Calculated properties

r2SCAN ΔSCF on r2SCAN+rVV10 geometries predicts that an N atom (in H8NSi3; bonded to 3 Si, and to Al of the surface) of reacted trisilylamine (split into H8NSi3 (on Al and O) and H (on Al)) on clean α-Al2O3(0001) surface (areal coverage of 0.73 per square nanometer) (remark: its lab check passed, but had no case like this; other products may be lower) has a core-level N 1s binding energy (from the vacuum level of the adsorbate-free surface, calibrated to one measured line) of 402.63 eV. PBEsol ΔSCF on r2SCAN+rVV10 geometries gives an N atom (bonded to N and C, and to Ru of the surface) of intact adsorbed benzotriazole on Ru(0001) with one hcp-bound O atom per four top-layer Ru atoms (2×2 periodicity) (areal coverage of 0.99 per square nanometer) (remark: its lab check passed, but had no case like this) a core-level N 1s binding energy (from the Fermi level, calibrated to one measured line) of 399.25 eV. HSE06 ΔSCF on r2SCAN+rVV10 geometries gives a surface N atom (bonded to Si, and to W of the adsorbate; accepting an H bond from N; 0.1 Å below the adsorbate-free surface's top heavy atom) beside the adsorbed product of the step N-H* + WF6 → N-WF5* + HF on β-Si3N4(0001) surface with 6.0 NH2 and 6.0 NH groups per nm² (areal coverage of 0.67 per square nanometer) (remark: its lab check passed, but had no case like this; the product may have lower forms) a core-level N 1s binding energy (from the vacuum level of the adsorbate-free surface, calibrated to one measured line) of 400.54 eV and a core-level N 1s binding-energy shift (relative to the substrate's own line) of 0.11 eV. PBEsol ΔSCF on r2SCAN+rVV10 geometries predicts that an N atom (in C3H8HfN; bonded to 2 C and Hf) of the adsorbed product of the step O-H* + (O)2Hf(NEtMe)2* → (O)3Hf(NEtMe)* + HNEtMe (earlier: Hf(NEtMe)4 binds at O-H and loses NEtMe as HNEtMe, then the grafted group loses NEtMe as HNEtMe to another O-H) on amorphous SiO2 with 4.1 OH groups/nm² (areal coverage of 0.69 per square nanometer) (remark: its lab check passed, but had no case like this; one small patch, and a learned potential made the glass; the surface is metastable, as it has a lower form; the product may have lower forms) has a core-level N 1s binding energy (from the vacuum level of the adsorbate-free surface, calibrated to one measured line) of 403.84 eV. PBEsol ΔSCF on HSE06 geometries gives the mean line of the regular N atoms inside the amorphous Si3N4 in a stack of Si3N4/GaN (polar faces) (remark: one small model of the interface; includes this model's interface dipole) a core-level N 1s binding energy (from the valence band maximum of GaN, calibrated to one measured line) of 396.26 eV. PBEsol ΔSCF on r2SCAN+rVV10 geometries predicts that an N atom (in C10H31N5Ta; bonded to 2 C and Ta; one of 3 alike) of reacted Ta(NMe2)5 (turned into C10H31N5Ta (with H from the slab, on Ga and O)) on amorphous InGaZnO4 with 6.9 OH groups/nm² (areal coverage of 0.86 per square nanometer) (remark: its lab check passed, but had no case like this; one small patch, and a learned potential made the glass; the surface is metastable, as it has a lower form; other products may be lower) has a core-level N 1s binding energy (from the vacuum level of the adsorbate-free surface, calibrated to one measured line) of 403.07 eV. HSE06 ΔSCF on r2SCAN+rVV10 geometries gives an N atom (bonded to H and 2 C, and to Hf of the surface; donating an H bond to O) of intact adsorbed HNMe2 on hydroxylated monoclinic HfO2(-111), with 2.3 terminal OH and 2.3 bridging OH per nm² (coverage 0.76 per nm²) (remark: its lab check passed, but had no case like this) a core-level N 1s binding energy (from the vacuum level of the adsorbate-free surface, calibrated to one measured line) of 404.65 eV. PBEsol ΔSCF on r2SCAN+rVV10 geometries predicts that an N atom (in C6H18HfN3; bonded to 2 C and Hf) of the adsorbed product of the step O-H* + Hf(NMe2)4 → O-Hf(NMe2)3* + HNMe2 on hydroxylated wurtzite ZnO(0001), with 5.6 bridging OH per nm² (coverage 0.92 per nm²) (remark: its lab check passed, but had no case like this; the slab has an unscreened polarization field; the slab's own field lowers the top's lines by roughly 0.2 eV against the substrate's; the product may have lower forms) has a core-level N 1s binding energy (from the vacuum level of the adsorbate-free surface, calibrated to one measured line) of 401.33 eV. PBEsol ΔSCF on r2SCAN+rVV10 geometries predicts that an N atom (in C6H18HfN3; bonded to 2 C and Hf) of the adsorbed product of the step O-H* + Hf(NMe2)4 → O-Hf(NMe2)3* + HNMe2 on monoclinic ZrO2(-111) hydroxylated to 4.5 bridged OH groups/nm² (areal coverage of 0.75 per square nanometer) (remark: its lab check passed, but had no case like this; the product may have lower forms) has a core-level N 1s binding energy (from the vacuum level of the adsorbate-free surface, calibrated to one measured line) of 402.44 eV. RPBE ΔSCF on r2SCAN+rVV10 geometries gives an N atom (in C6H18N3Sn; bonded to 2 C and Sn) of reacted Sn(NMe2)4 (split into C6H18N3Sn (on Ti) and C2H6N (on Ti)) on bare TiN (100) substrate (areal coverage of 0.86 per square nanometer) (remark: its lab check passed, but had no case like this; other products may be lower; the hole is probably overscreened in this small cell; a charge-transfer final state, so the main line may lie higher) a core-level N 1s binding energy (from the Fermi level, calibrated to one measured line) of 398.51 eV and a core-level N 1s binding-energy shift (relative to the substrate's own line) of 1.29 eV. HSE06 ΔSCF on r2SCAN+rVV10 geometries predicts that an N atom (in C2H6N; bonded to 2 C, and to Si of the surface) of the adsorbed product of the step SiMe3(NMe2) → SiMe3* + NMe2* on adsorbate-free Si(100) with buckled Si-Si dimers in a p(2×2) arrangement (areal coverage of 0.85 per square nanometer) (remark: its lab check passed, but had no case like this; the product may have lower forms) has a core-level N 1s binding energy (from the vacuum level of the adsorbate-free surface, calibrated to one measured line) of 403.06 eV. PBEsol ΔSCF on r2SCAN+rVV10 geometries gives an N atom (bonded to H, C and Si; one of 2 alike) of gaseous bis(tert-butylamino)silane (SiH2(NHtBu)2) (free molecule) a core-level N 1s binding energy (from the vacuum level, calibrated to one measured line) of 403.65 eV and a core-level N 1s binding-energy shift (relative to N bonded to 3 H in gaseous NH3) of -1.87 eV. RPBE ΔSCF on r2SCAN+rVV10 geometries predicts that an N atom (bonded to N, and to Si and Ni of the surface) of intact adsorbed N2O on pristine NiSi(010) in the Pnma setting with b as the smallest lattice parameter (areal coverage of 0.89 per square nanometer) (remark: its lab check passed, but had no case like this; the thin slab distorts; the surface is metastable, as it has a lower form; at best metastable, as a reacted form is lower; a bond of the surface opens) has a core-level N 1s binding energy (from the Fermi level, calibrated to one measured line) of 397.76 eV. r2SCAN ΔSCF on r2SCAN+rVV10 geometries gives an N atom (bonded to H and 2 C, and to Al of the surface) of intact adsorbed HNEt2 on bare NiAl (110) substrate (areal coverage of 1.08 per square nanometer) (remark: its lab check passed, but had no case like this) a core-level N 1s binding energy (from the Fermi level, calibrated to one measured line) of 399.97 eV. RPBE ΔSCF on r2SCAN+rVV10 geometries gives a surface N atom (bonded to 6 Mo; 2.3 Å below the surface's top heavy atom; one of 8 alike) of bare β-Mo2N(001) (remark: its lab check passed, but had no case like this) a core-level N 1s binding energy (from the Fermi level, calibrated to one measured line) of 398.37 eV and a core-level N 1s binding-energy shift (relative to the substrate's own line) of 0.19 eV. r2SCAN ΔSCF predicts that the mean line of the regular N atoms inside the electrode in a stack of metal-insulator-metal stack (amorphous ZrO2, TiN(001) electrodes, O excess of 5.2 atoms/nm²) (remark: one small model of the interface) has a core-level N 1s binding energy (from the Fermi level, calibrated to one measured line) of 397.28 eV.